Calculated properties

Task: estimate the DFT-HSE06 result for the neutral Pd vacancy in Ti6PdBi (Pm-3) (32-atom simulation cell).
Answer: density of states within about 0.4 eV of the Fermi energy 0.787 states/eV per atom

Q: What does vdW-DF2 give for the neutral As vacancy (site 1 of 3) in In7As5Sb2 (Immm) (28-atom simulation cell)?
A: The density of states within about 0.4 eV of the Fermi energy is 0.465 states/eV per atom.

Q: What does DFT-PBEsol give for the neutral Hf vacancy in HfAuAl (P31m) (27-atom simulation cell)?
A: The density of states within about 0.4 eV of the Fermi energy is 0.447 states/eV per atom.

Task: estimate the r2SCAN+D3(BJ)+SOC result for W7Mo (R-3m).
Answer: density of states within about 0.4 eV of the Fermi energy 0.468 states/eV per atom

Task: estimate the DFT-r2SCAN result for a Ba atom occupying a Rb lattice site (10-fold site) in Rb3As2 (C2/c) (1/18 substitution).
Answer: density of states within about 0.4 eV of the Fermi energy 0.796 states/eV per atom

Q: What does DFT-r2SCAN give for Ba2Zn4AlSn3 (P-4m2)?
A: The density of states within about 0.4 eV of the Fermi energy is 0.279 states/eV per atom.

Q: What does DFT-r2SCAN give for a P atom occupying a Se lattice site (site 1 of 2) in NbWS3Se (P3m1) (with 25% phosphorus)?
A: The density of states within about 0.4 eV of the Fermi energy is 0.462 states/eV per atom.

Q: What does r2SCAN+rVV10 give for an Ag atom occupying a Pt lattice site in Mn3PtNi4 (Cmmm) (1/4 substitution)?
A: The density of states within about 0.4 eV of the Fermi energy is 0.628 states/eV per atom, the spin polarisation near the Fermi level is -34.42 %, the total spin magnetic moment of the cell is 56.64 Bohr magnetons and the largest local spin magnetic moment μ_spin is 3.830 Bohr magnetons.